Computed values

| Formula | Space group | System | Theory | Result |
|---|---|---|---|---|
| Nb2AlC MAX phase | P63/mmc | -1.5% biaxial strain in the (10-10) plane | PBEsol | N(E) within ~0.2 eV of E_F 0.390 states/eV per atom; E(ε) − E(0) 7.789 meV atom⁻¹; mean in-plane stress (negative in compression) -5.848 GPa |
| HfTaNb2N4 | P4mm, tetragonal | - | r2SCAN+SOC | N(E) within ~0.2 eV of E_F 0.389 states/eV per atom |
| TiNb2CN2 | I4/mmm, tetragonal | - | r²SCAN | N(E) within ~0.2 eV of E_F 0.335 states/eV per atom; direction-averaged Drude plasma frequency 7.333 eV; basal-plane Drude plasma energy ħω_p 8.820 eV; c-axis unscreened plasma energy 2.393 eV; ⟨ρλ⟩ (orientational average) 7.684 10⁻¹⁶ Ω m²; ρ_0λ within the basal plane 5.385 10⁻¹⁶ Ω m² |
| HfRuPdSi2 | I-4m2, tetragonal | - | r²SCAN | N(E) within ~0.2 eV of E_F 0.375 states/eV per atom; Voigt–Reuss–Hill shear modulus 90.61 GPa; aggregate Young's modulus Y (VRH) 236.1 GPa; second-order elastic constant C11 298.0 GPa; second-order elastic constant C12 154.1 GPa; second-order elastic constant C13 135.2 GPa |